Simulation summary

rhombohedral LaAlO3 [R-3c], vacancy of La next to a vacancy of O, in its lowest form at each charge
functional: HSEsol
remark: rough, as the host's stress is far from linear; depends on the cell's size; not checked against measurements
relaxation volume in charge state +1 with the Fermi level at the valence band maximum: 2.4 Å3
charge-state +1 relaxation volume, Fermi level pinned to the conduction band edge: 0.6 Å3
dE_f/dε_∥ ((001) biaxial strain, tension positive, charge state +1, EF = E_VBM): 96 meV/%
strain derivative of the defect formation energy for uniaxial stress along [100] (tensile strain positive), charge state +1, EF at the VBM, minimum over defect orientations: -43 meV/%
maximum strain derivative of the defect formation energy over orientations, uniaxial tension along [100], charge state +1, Fermi level at the VBM: 52 meV/%

clean TiN(100), reaction MoF6 → MoF5* + F* at a full inhibitor layer of acetic acid (bound by AcOH → C2H3O2* + ½ H2; 5.6 per nm²), 1.78 nm² surface unit cell, gas-phase pressure of 10 Pa
functional: transition-state theory on rev-vdW-DF2//r2SCAN+rVV10
remark: not checked against measurements; each molecule is taken to wait as the bound ion; from a constrained structure, not a true saddle; other bonds change too; the inhibitors move aside, over an unknown barrier; the top may be a constrained point on the way into the layer; with estimated vibrations
log10 of the backward rate constant (s⁻¹) at 400 °C: 1.6